First-principles data

layered hexagonal (held flat) AlN with Cr on 41.7% of the cation sites, stress-free, one quasi-random Al28Cr20N48 cell
functional: r²SCAN+rVV10
remark: an electronic state is unsure
volume/cation: 20.20 Å³
lattice constant ratio (c/a): 1.227
net spin moment per supercell from a spin-parallel start: 60 Bohr magnetons

reaction Ni(Cp)* + H* → Ni* + CpH* on Ni-terminated δ-Ni2Si(100) (axes b < a < c)
functional: RPBE//rev-vdW-DF2
remark: this method puts whole depositions too far uphill
reaction energy at infinite separation of the adsorbed species: -0.15 eV

gas-phase reaction GaBr3 + NH3 → GaBr2(NH2) + HBr
functional: PBE0-D3(BJ)//ωB97M-V
remark: not checked against measurements; the saddle lies below the separated products; the barrier from the reactants' complex may be much higher
one-step activation enthalpy at 298 K relative to the separated reactants: 46.7 kJ mol⁻¹

freestanding (210)-oriented brookite (Pbca) TiO2 film 3 cation layers thick, pristine surface, indexed using lattice parameters 9.2, 5.4 and 5.1 Å
functional: r²SCAN+rVV10
remark: not checked against measurements
specific surface energy (mean of both faces): 1.07 J/m²
magnitude of the vacuum potential step across the slab: 0.00 eV

adlayer of RuCp on Ru(0001), in-plane cell area 1.59 nm²
functional: r²SCAN+rVV10//rev-vdW-DF2
remark: not checked against measurements
adlayer formation energy per adsorbate at 4.4/nm², with bulk Ru, gaseous CH4 and gaseous H2 as reference states: 5.79 eV

isolated slab with 6 metal-atom layers built from bulk P21/c Hf0.5Zr0.5O2 in the (100) orientation, 1 additional O incorporated as peroxide at each surface, cell area 27 Å², Hf and Zr on alternating atomic planes
functional: r²SCAN+rVV10
remark: not checked against measurements
specific surface energy (mean of both faces, relative to the crystal and free O2 at 0 K): 2.28 J/m²
E − E_ref (ref.: bulk monoclinic P21/c with isolated O2 at 0 K): 649.7 meV per cation
chemisorption energy per O from O2 as a peroxo species on the bare film (negative when favoured): 0.363 eV
magnitude of the vacuum potential step across the slab: 0.93 eV
change in ionization potential relative to the bare film (from the bulk VBM, averaged over both surfaces): 0.58 eV

beta-silicon nitride (P6_3/m), Al_Si–H_i center, lowest-energy configuration for each charge state
functional: HSE06
remark: the pair may not be bound; not checked against measurements
transition level ε(0/2−) measured from the VBM: 4.02 eV
linear pressure coefficient of ε(0/-2) − E_VBM: 9 meV/GPa
pressure coefficient of EC − ε(0/-2): 5 meV/GPa

Ir(C2H4)2(acac) adsorbed on Ir(211), acac: acetylacetonate
functional: optB88-vdW//rev-vdW-DF2
remark: the same calculation in rev-vdW-DF2 missed its lab check
ΔE_ads (negative for stable adsorption): -3.10 eV
reaction energy to form it from solid iridium and gaseous CH4, H2O and H2: 7.15 eV